Simulation summary

At the PBEsol level, a (100) slab of Tb2B2C3 in Cmmm (5.0 Å thin film) shows a mean distance to the nearest neighbour of 1.727 Å, a distance between the film's outermost nuclei of 3.433 Å and a shortest distance between two atoms of 1.333 Å.
According to PBEsol, a (100) film of BaMgAu2Zn (about 9 Å thick, with Pd for the outermost Au) has a mean distance to the nearest neighbour of 2.724 Å, a height between the outermost atoms of 6.407 Å and a distance from a replaced site to the nearest atom of the rest of the film of 2.532 Å.
At the r2SCAN+D3(BJ) level, an isolated sheet of RhTeCl in C2/m (1-layer slab) shows a mean distance to the nearest neighbour of 2.525 Å, a height between the outermost atoms of 2.762 Å, a lattice constant a of 3.655 Å and a lattice constant b of 6.598 Å.
At the r²SCAN level, a (010) slab of Ta2Nb3Ru in Cmmm (20.4 Å thin film) shows a mean distance to the nearest neighbour of 2.754 Å, a distance between the film's outermost nuclei of 18.31 Å and a shortest distance between two atoms of 2.630 Å.